According to r2SCAN, LiCdZn2F8 (space group No. 12) has a μ_Cd of 0.06 μB and a μ_Zn of 0.14 μB.
At the r2SCAN+rVV10 level, Sr3Au4Sb4 (space group No. 71) shows a mean imaginary dielectric constant ε₂ due to interband transitions at wavelengths of 800 to 2500 nm of 22.
At the r2SCAN level, Ba2MgAg3Zn4 (space group No. 115) shows a lightness in the CIE L*a*b* color space of 87, a CIELAB a* of 2, a color parameter b* of 6 and a CIELAB chroma C* of 7.
According to r2SCAN+U, Cs9Fe2O8 (space group No. 15) has an average Bader charge of Cs of 0.79 e, an average Bader charge of Fe of 1.70 e and an average Bader charge of O of -1.32 e.
At the r2SCAN level, Hf2NiP (space group No. 11) shows an Im ε_inter at ħω = 3 eV of 13 and an Im ε_inter at ħω = 5 eV of 11.
According to r2SCAN, CaAgW2O8 (space group No. 2) has a number of electrons in occupied 4d states per Ag atom of 9.4, a centre of gravity of the occupied Ag 4d states with respect to the top of the valence band of -3.15 eV, a number of electrons in occupied 5d states per W atom of 3.1, a centre of gravity of the occupied W 5d states with respect to the top of the valence band of -4.89 eV, a number of electrons in occupied 2p states per O atom of 4.9 and a centre of gravity of the occupied O 2p states with respect to the top of the valence band of -3.29 eV.
According to r2SCAN, Ca2PdAuP2 (space group No. 187) has a wavelength of the reflectance dip of 740 nm and a reflectivity at the dip wavelength of 31 %.
According to r2SCAN+rVV10, RbBiZnS3 (space group No. 11) has a volume per atom of 28.1 A^3/atom.
According to r2SCAN+rVV10, RbTlB2Cl8 (space group No. 147) has a B–Cl nearest-neighbor distance of 1.85 Å, a Rb–Cl nearest-neighbor distance of 3.26 Å and a Tl–Cl nearest-neighbor distance of 3.50 Å.
At the r2SCAN level, SrIrV2O8 (space group P-3m1) shows a V NQCC (absolute value) of 1.03 MHz and a position of the highest-frequency peak in the vanadium NQR spectrum of 0.212 MHz.
At the r2SCAN level, ScCo2Sn (space group No. 225) shows a Sc 3d contribution to N(E_F) in states per eV per Sc atom of 0.21, a Co 3d contribution to N(E_F) in states per eV per Co atom of 0.26, a Sn 5s contribution to N(E_F) in states per eV per Sn atom of 0.010 and a Sn 5p contribution to N(E_F) in states per eV per Sn atom of 0.15.
At the r2SCAN level, triclinic disilver dimolybdate shows an average Bader charge of Ag of 0.80 e, an average Bader charge of Mo of 2.76 e and an average Bader charge of O of -1.02 e.
At the r2SCAN level, CsS2AtO8 (space group No. 12) shows a S–O nearest-neighbor distance of 1.44 Å, an At–O nearest-neighbor distance of 2.21 Å and a Cs–O nearest-neighbor distance of 3.22 Å.
At the HSE06 level, RbNdCr2O8 (space group P-3m1) (remark: 4f levels left out) shows a theoretical electronic band gap of 4.08 eV.
At the r2SCAN level, Pb2CuPaS5 (space group No. 36) shows a hole effective mass along [001] of 0.86 m_0 and an effective hole mass parallel to a of 0.97 m_0.
At the r2SCAN level, ScRh2Zn (space group No. 123) shows a compression modulus of 169 GPa.